First-principles data

* Zr2Nb [P4/nmm], neutral Nb vacancy, 24-atom cell, Nb-rich: r2SCAN meta-GGA E_form 2.11 eV
* Ti5NbIr6 [Immm], neutral point defect N_i, 24-atom cell, μ_i = μ_i(pure element): r²SCAN+SOC (remark: doubtful: it includes the strain energy of another functional's geometry) E_form -1.19 eV
* IrNiCu2Al4 [Cmm2], neutral point defect V_Ni, 32-atom cell, μ_i = μ_i(pure element): AM05 (remark: doubtful: it includes the strain energy of another functional's geometry) E_form 2.02 eV
* ScSbSe2Te [P1], neutral point defect V_Sc (next to 3 Se and 3 Te), 40-atom cell, μ_i = μ_i(pure element): rVV10 E_form 4.68 eV
* Pb3Sn3SSe5 [P3m1], neutral point defect V_Sn (site 2 of 3), 36-atom cell, μ_i = μ_i(pure element): HSE06 hybrid DFT (remark: doubtful: it includes the strain energy of another functional's geometry) E_form 1.02 eV
* Sn3GeSi12 [Cm], neutral point defect Sn_Si (site 11 of 12), 32-atom cell, μ_i = μ_i(pure element): r2SCAN meta-GGA E_form 0.10 eV
* Mg2RhAu [P4/mmm], neutral point defect V_Rh, 32-atom cell, μ_i = μ_i(pure element): HSE06 hybrid DFT (remark: doubtful: it includes the strain energy of another functional's geometry) E_form 1.85 eV
* La8RuIrPt2 [P2/m], neutral point defect Ir_Pt, 24-atom cell, μ_i = μ_i(pure element): optB88-vdW (remark: doubtful: it includes the strain energy of another functional's geometry) E_form 0.48 eV
* VW7 [P4/mmm], neutral point defect v_W (site 2 of 4), in the vanadium-rich limit, using a cell of 32 atoms: BEEF-vdW (remark: doubtful: it includes the strain energy of another functional's geometry) E_form 3.91 eV
* GeSiC3 [Cm], neutral Si-on-Ge antisite (4-fold site), 30-atom cell, from the pure elements: r2SCAN meta-GGA E_form -0.92 eV
* CsAgBr2Cl [I4/mmm], neutral point defect V_Ag (next to 4 Br and 2 Cl), 30-atom cell, μ_i = μ_i(pure element): PBEsol+D3(BJ) (remark: doubtful: it includes the strain energy of another functional's geometry) E_form 1.30 eV
* Ti3AgS6 [P-31c], neutral point defect Ti_i, 40-atom cell, μ_i = μ_i(pure element): DFT-LDA (remark: doubtful: it includes the strain energy of another functional's geometry) E_form -1.93 eV
* Pb10S9Se [C2/m], neutral point defect V_S (site 3 of 5), 40-atom cell, μ_i = μ_i(pure element): r2SCAN meta-GGA E_form 2.54 eV
* Cd2ZnS3 [Pmn2_1], neutral point defect S_i, 24-atom cell, μ_i = μ_i(pure element): r2SCAN meta-GGA E_form 1.65 eV
* CrTiZrN3 [I4mm], neutral point defect V_N (next to 4 Cr, 1 Ti and 1 Zr), 30-atom cell, μ_i = μ_i(pure element): DFT (PBEsol) E_form 2.05 eV
* Sc4AgCu2Zn [R-3m], neutral Ag vacancy, 32-atom cell, from the pure elements: r²SCAN+SOC E_form 1.16 eV
* Ca2AuAg [Fm-3m], neutral Au vacancy, 32-atom cell, from the pure elements: vdW-DF-cx (remark: doubtful: it includes the strain energy of another functional's geometry) E_form 1.80 eV
* Sr2Au4Ge3As [P-4m2], neutral point defect V_Au (site 1 of 3), 30-atom cell, μ_i = μ_i(pure element): HSE06 hybrid DFT (remark: doubtful: it includes the strain energy of another functional's geometry) E_form 1.08 eV
* TiPd14Sn [P4/mmm], neutral point defect V_Pd (site 5 of 5), 32-atom cell, μ_i = μ_i(pure element): HSE06 hybrid DFT (remark: doubtful: it includes the strain energy of another functional's geometry) E_form 1.41 eV
* NbTi5C6 [P-3m1], neutral point defect V_C (site 2 of 3), 48-atom cell, μ_i = μ_i(pure element): HSE06 hybrid DFT (remark: doubtful: it includes the strain energy of another functional's geometry) E_form 1.09 eV
* Rb2Zn2OS2 [C2/m], neutral point defect V_Zn, 28-atom cell, μ_i = μ_i(pure element): HSE06 hybrid DFT (remark: doubtful: it includes the strain energy of another functional's geometry) E_form 4.62 eV
* Ni6In2N [P4/mmm], neutral point defect V_Ni (13-fold site), 36-atom cell, μ_i = μ_i(pure element): WC (remark: doubtful: it includes the strain energy of another functional's geometry) E_form 0.83 eV
* Ti6NO [R-3], neutral point defect V_Ti, 32-atom cell, μ_i = μ_i(pure element): r2SCAN meta-GGA E_form 3.31 eV
* Ga4AlP3Sb2 [Cm], neutral point defect V_P (next to 1 Al and 3 Ga), 30-atom cell, μ_i = μ_i(pure element): r2SCAN meta-GGA E_form 3.69 eV
* Ti3Al [P6_3/mmc], neutral point defect Al_Ti, in the aluminum-rich limit, using a cell of 24 atoms: PET-OMat-S (machine-learned potential) E_form -0.67 eV
* YPd7 [Fm-3m], neutral point defect V_Y, in the palladium-rich limit, using a cell of 32 atoms: r²SCAN+SOC (remark: doubtful: it includes the strain energy of another functional's geometry) E_form 0.87 eV
* Hf2Ta2NbC5 [I4/mmm], neutral point defect V_Ta, 50-atom cell, μ_i = μ_i(pure element): r2SCAN meta-GGA E_form 4.57 eV
* Sc9Ga3O2 [P-3m1], neutral Sc vacancy (14-fold site), 28-atom cell, from the pure elements: HSE06 hybrid DFT (remark: doubtful: it includes the strain energy of another functional's geometry) E_form 0.71 eV
* ScAuGa [P6_3/mmc], neutral point defect Ga_Sc, 36-atom cell, μ_i = μ_i(pure element): HSE06 hybrid DFT (remark: doubtful: it includes the strain energy of another functional's geometry) E_form 2.41 eV
* MgPtAl5 [P4/mmm], neutral point defect Al_Mg, 28-atom cell, μ_i = μ_i(pure element): r2SCAN meta-GGA E_form 0.39 eV
* HfSnS2Te2 [P3m1], neutral S vacancy (next to 3 Hf), 24-atom cell, from the pure elements: N12 (remark: doubtful: it includes the strain energy of another functional's geometry) E_form 4.12 eV
* AlBAs2 [R3m], neutral As-on-Al antisite (site 2 of 2), 72-atom cell, from the pure elements: DFT (PBEsol) E_form 1.81 eV